Computed values

Compound  Space group  Case  Theory  Result
GaNbO4  F-43m  -  LDA  calculated smallest direct gap 4.961 eV
rhombohedral CdHgS₂  R3m, No. 160  under 6 GPa pressure  PBEsol  lowest optical phonon at the zone centre (negative if imaginary) 10.82 cm⁻¹